DFT results

Calculations on P_i diffusion in Al (Fm-3m) (at 1 bar P2, assuming a dilute solution and no compound formation) with r²SCAN + harmonic transition-state theory (remark: not checked against measurements; the barrier differs much at the rougher settings that chose the path) yield a log₁₀[Φ/(atoms m⁻¹ s⁻¹)] at 100 °C of -8.8, a log₁₀[Φ/(atoms m⁻¹ s⁻¹)] at 400 °C of 2.8 and a log₁₀[Φ/(atoms m⁻¹ s⁻¹)] at 800 °C of 8.3.

With RPBE + harmonic transition-state theory on rescaled r²SCAN geometries and vibrations, we obtain for B_i diffusion in ScAl (Pm-3m) (B2H6 and H2 partial pressures of 1 bar each, dilute-solution approximation, compound formation neglected) (remark: not checked against measurements; the whole cell distorts at a saddle, so it may depend much on the cell's size; beyond the dilute limit, so only a formal value) a log₁₀[Φ/(atoms m⁻¹ s⁻¹)] at 400 °C of 16.2 and a log₁₀[Φ/(atoms m⁻¹ s⁻¹)] at 800 °C of 20.6.

Calculations on He migration by the interstitial mechanism in TiAl (P4/mmm) (in the fastest direction, along [001], under 1 bar of He, as if the solution stayed dilute and no compound formed) with r²SCAN + harmonic transition-state theory (remark: not checked against measurements; run without spin, though r2SCAN would give the crystal moments) yield a log₁₀[Φ/(atoms m⁻¹ s⁻¹)] at 100 °C of -35.8, a log₁₀[Φ/(atoms m⁻¹ s⁻¹)] at 400 °C of -12.5 and a log₁₀[Φ/(atoms m⁻¹ s⁻¹)] at 800 °C of -1.7.

With RPBE + harmonic transition-state theory on rescaled r²SCAN geometries and vibrations, we obtain for He_i diffusion in WC (P-6m2) (maximum over directions, along [001], 1 bar of helium, treated as a dilute solid solution with no compound phases) (remark: not checked against measurements) a log₁₀[Φ/(atoms m⁻¹ s⁻¹)] at 100 °C of -73.3, a log₁₀[Φ/(atoms m⁻¹ s⁻¹)] at 400 °C of -33.5 and a log₁₀[Φ/(atoms m⁻¹ s⁻¹)] at 800 °C of -15.0.

Calculations on Cl migration by the interstitial mechanism in HfN (Fm-3m) (at rest Cl takes a site of N and pushes that atom out, under 1 bar of Cl2, as if the solution stayed dilute and no compound formed) with PBEsol + harmonic transition-state theory on rescaled r²SCAN geometries and vibrations (remark: not checked against measurements; the small cell strains the interstitial, raising its energy; the small cell strains the saddle, raising its energy) yield a log₁₀[Φ/(atoms m⁻¹ s⁻¹)] at 100 °C of -110.4, a log₁₀[Φ/(atoms m⁻¹ s⁻¹)] at 400 °C of -53.5 and a log₁₀[Φ/(atoms m⁻¹ s⁻¹)] at 800 °C of -27.0.

Calculations on N_i diffusion in RuO2 (P42/mnm) (N replacing O at rest, the O atom kicked out, gas reference NH3 and H2 at 1 bar each, dilute, no compounds formed) with PBEsol + harmonic transition-state theory on rescaled r²SCAN geometries and vibrations (remark: not checked against measurements; run without spin, though r2SCAN would give the crystal moments) yield a log₁₀[Φ/(atoms m⁻¹ s⁻¹)] at 100 °C of -54.2, a log₁₀[Φ/(atoms m⁻¹ s⁻¹)] at 400 °C of -19.3 and a log₁₀[Φ/(atoms m⁻¹ s⁻¹)] at 800 °C of -2.9.

Calculations on F_i diffusion in TaN (P-62m) (F displacing N from its site, fast direction (near-isotropic), HF and H2 each at 1 bar, dilute, no compound formed) with r²SCAN+rVV10 + harmonic transition-state theory on rescaled r²SCAN geometries and vibrations (remark: not checked against measurements; a lower path may have been missed) yield a log₁₀[Φ/(atoms m⁻¹ s⁻¹)] at 100 °C of -64.6, a log₁₀[Φ/(atoms m⁻¹ s⁻¹)] at 400 °C of -27.8 and a log₁₀[Φ/(atoms m⁻¹ s⁻¹)] at 800 °C of -10.7.

Calculations on F_i diffusion in MoP (P-6m2) (fastest direction: [001], at 1 bar HF and 1 bar H2, dilute limit, compound formation neglected) with r²SCAN+rVV10 + harmonic transition-state theory on rescaled r²SCAN geometries and vibrations (remark: not checked against measurements) yield a log₁₀[Φ/(atoms m⁻¹ s⁻¹)] at 100 °C of -62.2, a log₁₀[Φ/(atoms m⁻¹ s⁻¹)] at 400 °C of -26.4 and a log₁₀[Φ/(atoms m⁻¹ s⁻¹)] at 800 °C of -9.7.

Calculations on S_i diffusion in Ni3Al (Pm-3m) (H2S and H2 partial pressures of 1 bar each, dilute-solution approximation, compound formation neglected) with r²SCAN+rVV10 + harmonic transition-state theory on rescaled r²SCAN geometries and vibrations (remark: not checked against measurements; run without spin, though r2SCAN would give the crystal moments) yield a log₁₀[Φ/(atoms m⁻¹ s⁻¹)] at 100 °C of -21.7, a log₁₀[Φ/(atoms m⁻¹ s⁻¹)] at 400 °C of -3.1 and a log₁₀[Φ/(atoms m⁻¹ s⁻¹)] at 800 °C of 5.7.

Calculations on I_i diffusion in W (Pm-3n) (at 1 bar I2, assuming a dilute solution and no compound formation) with PBEsol + harmonic transition-state theory on rescaled r²SCAN geometries and vibrations (remark: not checked against measurements; the small cell strains the interstitial, raising its energy; the small cell strains the saddle, raising its energy) yield a log₁₀[Φ/(atoms m⁻¹ s⁻¹)] at 100 °C of -144.8, a log₁₀[Φ/(atoms m⁻¹ s⁻¹)] at 400 °C of -72.7 and a log₁₀[Φ/(atoms m⁻¹ s⁻¹)] at 800 °C of -39.3.

Calculations on O_i diffusion in TaB2 (P6/mmm) (fast-diffusion direction, which lies in the (001) plane, H2O/H2 atmosphere at 1 bar per gas, dilute-limit model excluding compound formation) with RPBE + harmonic transition-state theory on rescaled r²SCAN geometries and vibrations (remark: not checked against measurements; the real crystal is probably full of vacancies, unlike this ideal one; a lower path may have been missed) yield a log₁₀[Φ/(atoms m⁻¹ s⁻¹)] at 100 °C of -46.7, a log₁₀[Φ/(atoms m⁻¹ s⁻¹)] at 400 °C of -17.0 and a log₁₀[Φ/(atoms m⁻¹ s⁻¹)] at 800 °C of -3.1.

Calculations on S_i diffusion in Ni2Al3 (P-3m1) (stable site: S in place of Ni, Ni pushed out, fastest path inside the (001) plane, 1 bar partial pressure of both H2S and H2, dilute, no compound forming) with RPBE + harmonic transition-state theory on rescaled r²SCAN geometries and vibrations (remark: not checked against measurements; the lowest interstitial has a host atom off its site, which may take a high barrier to reach; in the undisturbed crystal it would dissolve less, bind to vacancies more strongly and perhaps move faster; one saddle of the network is mostly a move of host atoms, with an assumed prefactor; reaching this path from the most stable site may cost more) yield a log₁₀[Φ/(atoms m⁻¹ s⁻¹)] at 100 °C of -11.7, a log₁₀[Φ/(atoms m⁻¹ s⁻¹)] at 400 °C of 2.6 and a log₁₀[Φ/(atoms m⁻¹ s⁻¹)] at 800 °C of 9.3.

Calculations on S migration by the interstitial mechanism in Ni3Si (Pm-3m) (under 1 bar of S2, as if the solution stayed dilute and no compound formed) with RPBE + harmonic transition-state theory on rescaled r²SCAN geometries and vibrations (remark: not checked against measurements; the small cell strains the interstitial, raising its energy; the small cell strains the saddle, raising its energy; one hop wasn't confirmed by a DFT saddle, so a barrier may be higher) yield a log₁₀[Φ/(atoms m⁻¹ s⁻¹)] at 100 °C of -32.8, a log₁₀[Φ/(atoms m⁻¹ s⁻¹)] at 400 °C of -10.4 and a log₁₀[Φ/(atoms m⁻¹ s⁻¹)] at 800 °C of 0.0.

With r²SCAN+rVV10 + harmonic transition-state theory on rescaled r²SCAN geometries and vibrations, we obtain for Br_i diffusion in WN (Pm-3m) (ground state Br on a N site with the N atom pushed out, 1 bar Br2, dilute limit, no compound formation) (remark: not checked against measurements; the lowest interstitial has a host atom off its site, which may take a high barrier to reach; in the undisturbed crystal it would dissolve less, bind to vacancies much more strongly and perhaps move faster; the small cell strains the interstitial, raising its energy; one saddle of the network is mostly a move of host atoms, with an assumed prefactor; a lower path may have been missed) a log₁₀[Φ/(atoms m⁻¹ s⁻¹)] at 100 °C of -120.6, a log₁₀[Φ/(atoms m⁻¹ s⁻¹)] at 400 °C of -59.4 and a log₁₀[Φ/(atoms m⁻¹ s⁻¹)] at 800 °C of -31.0.

Calculations on Br_i diffusion in RhSi (Pnma) (parallel to [010], the direction of highest diffusivity, in 1 bar HBr + 1 bar H2, treated as a dilute solid solution with no compound phases, at equilibrium Br replaces one Si and pushes it off its site) with PBEsol + harmonic transition-state theory on rescaled r²SCAN geometries and vibrations (remark: not checked against measurements; the lowest interstitial has a host atom off its site, which may take a high barrier to reach; the small cell strains the interstitial, raising its energy; the small cell strains the saddle, raising its energy; a lower path may have been missed) yield a log₁₀[Φ/(atoms m⁻¹ s⁻¹)] at 100 °C of -92.0, a log₁₀[Φ/(atoms m⁻¹ s⁻¹)] at 400 °C of -43.5 and a log₁₀[Φ/(atoms m⁻¹ s⁻¹)] at 800 °C of -20.9.

With RPBE + harmonic transition-state theory on rescaled r²SCAN geometries and vibrations, we obtain for F migration by the interstitial mechanism in MoN (Pnma) (in the fastest direction, along [010], under 1 bar of F2, as if the solution stayed dilute and no compound formed) (remark: not checked against measurements; the defect's cell may have distorted, which slightly raises its energy; the small cell strains the saddle, raising its energy) a log₁₀[Φ/(atoms m⁻¹ s⁻¹)] at 100 °C of -33.4, a log₁₀[Φ/(atoms m⁻¹ s⁻¹)] at 400 °C of -10.7 and a log₁₀[Φ/(atoms m⁻¹ s⁻¹)] at 800 °C of -0.2.

Calculations on He_i diffusion in Co (Fm-3m) (FM, p_He = 1 bar, assuming the solution stays dilute and no compound forms) with PBEsol + harmonic transition-state theory on rescaled RPBE geometries and vibrations (remark: not checked against measurements) yield a log₁₀[Φ/(atoms m⁻¹ s⁻¹)] at 100 °C of -46.9, a log₁₀[Φ/(atoms m⁻¹ s⁻¹)] at 400 °C of -18.5 and a log₁₀[Φ/(atoms m⁻¹ s⁻¹)] at 800 °C of -5.3.